{"formula": "Al3BS6", "sg": "P63", "case": "(0001) surface", "xc": "DFT-r2SCAN", "remark": "may be polar", "surface energy [J/m²]": 0.83}
{"formula": "In₃Li₂Ge₃", "sg": "Imm2", "case": "(110) face", "xc": "DFT-r2SCAN", "surface energy [J/m²]": 0.74}
{"formula": "(C₂H₆)(CH₄)(HCl)₂(PClF₂)", "sg": "P1", "case": "(201̄) face", "xc": "r2SCAN+rVV10", "remark": "perhaps lowered by a distortion", "surface energy [J/m²]": 0.07}
{"formula": "Sn₆TiO₈", "sg": "F4̄3m", "case": "(331) face", "xc": "DFT-r2SCAN", "surface energy [J/m²]": 0.40}
{"formula": "AlB2-type YB2", "sg": "P6/mmm", "case": "(11-21) surface", "xc": "DFT-r2SCAN", "surface energy [J/m²]": 1.86}
{"formula": "ordered ScIn₁.₅Al₁.₅S₆", "sg": "P312", "case": "(112̄0) face", "xc": "DFT-r2SCAN", "surface energy [J/m²]": 0.45}
{"formula": "AlTa₅Sb₂", "sg": "I4/mcm", "case": "(100) face", "xc": "DFT-PBEsol", "surface energy [J/m²]": 1.85}
{"formula": "chromium diboride (CrB₂)", "sg": "R3̄m", "case": "(101̄4) face, no spin", "xc": "DFT-PBEsol", "surface energy [J/m²]": 2.84}
{"formula": "Sc₂Mn₅S₈", "sg": "I4/mmm", "case": "(001) face", "xc": "DFT-r2SCAN", "surface energy [J/m²]": 0.43}
{"formula": "ordered Mg₀.₅Hg₀.₂₅Zn₀.₂₅Te", "sg": "I4̄", "case": "(101) face", "xc": "r2SCAN+rVV10", "surface energy [J/m²]": 0.55}
{"formula": "Nb₁₂Li₁₁O₃₆", "sg": "P1", "case": "(014̄) face", "xc": "DFT-r2SCAN", "remark": "perhaps lowered by a distortion", "surface energy [J/m²]": 0.87}
{"formula": "chalcopyrite-type CuPN₂", "case": "(213) face", "xc": "r2SCAN+rVV10", "remark": "may be polar", "surface energy [J/m²]": 1.88}
{"formula": "orthorhombic distrontium silicide", "case": "(102) face", "xc": "DFT-r2SCAN", "surface energy [J/m²]": 0.69}
{"formula": "Zr₇N₆F₂", "sg": "P3̄m1", "case": "(0001) face", "xc": "DFT-r2SCAN", "surface energy [J/m²]": 0.04}
{"formula": "Al₁₀NiMgTl₂F₃₆", "sg": "P1̄", "case": "(001) face", "xc": "DFT-r2SCAN", "surface energy [J/m²]": 0.84}
{"formula": "MoB2S4", "sg": "P-6m2", "case": "(11-22) surface", "xc": "r2SCAN+rVV10", "surface energy [J/m²]": 1.42}